formula & system & functional & remark & lowest segregation energy, referenced to a substitutional site in bulk NiAl (negative values favour segregation) [eV] \\
\hline
substitutional Co on the Al site at the Σ3 (112)[1-10] symmetric tilt grain boundary of CsCl-type NiAl & solute coverage of one atom per 0.80 nm² & PBEsol & not checked against measurements & -0.38 \\